DFT results

Compound	Case	Functional	Remark	Core-level Si 2p3/2 binding-energy shift (relative to Si bonded to 4 H in gaseous SiH4, after adding the adsorbate-free surface's work function) [eV]
clean Rh(111)	Si atom (in SiH; bonded to H, and to 3 Rh of the surface) of reacted SiH3 (split into SiH (on Rh) and 2 × H (on Rh)), adsorption density 1.01 nm⁻²	RPBE ΔSCF on r²SCAN+rVV10 geometries	not checked against measurements; other products may be lower	-3.00